Simulation summary

[HSE06] trigonal SrCaCu2As2 (P-3m1), silicon-for-arsenic substitution (Si_As), 1 in 8: theoretical E_gap (HOMO-LUMO) = 0.000 eV
[HSE06] stannite Cu2ZnGeSe4 (I-42m), Ir substituting for Cu, 1 in 8: theoretical E_gap (HOMO-LUMO) = 0.000 eV
[HSE06] Sn3Si5 (Pmm2), neutral F interstitial, 32-atom cell: theoretical E_gap (HOMO-LUMO) = 0.000 eV
[HSE06] trigonal Cd3ZnS3Te (P3m1): theoretical E_gap (HOMO-LUMO) = 0.618 eV
[GFN1-xTB (tight binding)] trigonal Ge5Si (P31m), arsenic-for-silicon substitution (As_Si), 8.33% As: theoretical E_gap (HOMO-LUMO) = 0.000 eV
[r²SCAN+D3(BJ)] trigonal Ga8BiSe7 (P-3m1), middle pair: theoretical E_gap (HOMO-LUMO) = 0.000 eV
[HSE06] orthorhombic Ga3AlP4 (I212121), neutral phosphorus vacancy defect (Vac_P) (next to 4 Ga), 32-atom cell: theoretical E_gap (HOMO-LUMO) = 0.000 eV, maximum local spin moment = 0.095 μB
[HSE06] 1T-PtS2 (P-3m1), Te substituting for Pt, 1 in 9: theoretical E_gap (HOMO-LUMO) = 0.458 eV
[HSE06] Cd2HgSeTe2 (C2), neutral Hg-on-Te antisite, 24-atom cell (remark: doubtful: the k-points may have missed a band edge, or a crossing of bands): theoretical E_gap (HOMO-LUMO) = 0.056 eV
[r²SCAN0] monoclinic Na3InP2O8 (C2/m), tin-for-phosphorus substitution (Sn_P), 1 in 8: theoretical E_gap (HOMO-LUMO) = 3.869 eV, net spin magnetisation per cell = 1 μB, maximum local spin moment = 0.836 μB
[HSE06] orthorhombic LaTaN2O (Pmc21), carbon-for-nitrogen substitution (C_N) (4-fold site), 1 in 16: theoretical E_gap (HOMO-LUMO) = 1.007 eV, net spin magnetisation per cell = 1 μB, maximum local spin moment = 0.467 μB
[DD-RSH-CAM] trigonal Pb2SnSe2Te (P-3m1), neutral selenium vacancy defect (Vac_Se), 24-atom cell: theoretical E_gap (HOMO-LUMO) = 0.000 eV